First-principles data

When CGeSi₄ (space group Cm) is calculated with rSCAN (remark: doubtful: it includes the strain energy of another functional's geometry), the formation enthalpy is 0.20 eV per atom.
When Al2B4P5N (space group Cm) is calculated with PBEsol+D3 (remark: doubtful: it includes the strain energy of another functional's geometry), the formation enthalpy is -0.49 eV per atom.